Simulation summary

## the reaction Ir(CH2CHCHCH2)(Cp)* + O* → Ir(CH2CHCHCH2)* + cyclo[CH(O)CHCHCHCH]* on Ir(211)
harmonic transition-state theory on r2SCAN+rVV10//rev-vdW-DF2 results
remark: the same calculation in rev-vdW-DF2 missed its lab check on barriers; the path may rise further; only an estimate, as no saddle converged
log₁₀(k_−1/s⁻¹), reverse step, per site with θ = 1 for each reacting adsorbate, T = 300 °C: -15.5

## H stripping from SiH3N(C(CH3)(NCH(CH3)2))(CH(CH3)2)* to SiH2N(C(CH3)(NCH(CH3)2))(CH(CH3)2)* + H* on NiSi(010) with Ni/Si termination (axes b < a < c)
harmonic transition-state theory on optB88-vdW//rev-vdW-DF2 results
remark: the same calculation in rev-vdW-DF2 missed its lab check on barriers
log₁₀(k_−1/s⁻¹), reverse step, per site with θ = 1 for each reacting adsorbate, T = 300 °C: 5.7
log10 γ at 300 °C, γ = reaction probability per gas-surface collision: 0.0

## reaction NH3* + F* → NH2* + HF* on Al/Cu-terminated θ-CuAl2(101)
harmonic transition-state theory on r2SCAN+rVV10//rev-vdW-DF2 results
remark: the same calculation in rev-vdW-DF2 missed its lab check on barriers
log₁₀(k_−1/s⁻¹), reverse step, per site with θ = 1 for each reacting adsorbate, T = 300 °C: 10.9

## reaction Al(CH3)3* → Al(CH3)2* + CH3* on Al/Ni-terminated NiAl(110) precovered with 2.4 dmap per nm², 1.64 nm² cell, dmap: 1-dimethylamino-2-propoxide
harmonic transition-state theory on RPBE//rev-vdW-DF2 results
remark: the layer rearranges into a higher form than its reference, and a lower one may exist; the layer rearranges into a lower form than its reference; the layer has a lower arrangement that the search missed; the saddle has no imaginary mode on a rigid slab
log₁₀(k_−1/s⁻¹), reverse step, per site with θ = 1 for each reacting adsorbate, T = 300 °C: 4.4